Calculated properties

PF2O(a) → PF2(a) + O(a) on the Ru(0001) facet by RPBE//rev-vdW-DF2 (remark: not checked against measurements) => surface reaction energy ΔE, each adsorbate in its own cell -0.23 eV
amorphous HfO2 surface with an OH density of 6.7 nm⁻², reaction [C4H9S]* + HfCp2Cl2 → Cl* + [C4H9S]Hf(C5H5)2Cl (HfCp2Cl2 = dichlorobis(cyclopentadienyl)hafnium) at a full inhibitor layer of butanethiol (bound by BuSH + OH* → C4H9S* + H2O; 3.3 per nm²), less one molecule per cell,, surface cell area 1.19 nm² by HSE06-D3(BJ)//r2SCAN+rVV10 (remark: not checked against measurements; in the adsorbed product the ligand only bridges to the surface; one patch of a glass that a learned potential made) => reaction energy to the adsorbed products, relative to the separated reactants -0.47 eV
Ta(NH2)F2(ads) → Ta(NH)F2(ads) + H(ads) on ε-TaN(10-11) (N termination) by RPBE//rev-vdW-DF2 (remark: this method puts whole depositions too far uphill) => surface reaction energy ΔE, each adsorbate in its own cell -1.00 eV
reaction Al(C2H5)(Cp)* → Al(Cp)* + C2H5* on Al-terminated γ-TiAl(110) by RPBE//rev-vdW-DF2 (remark: this method puts whole depositions too far uphill) => surface reaction energy ΔE, each adsorbate in its own cell -0.32 eV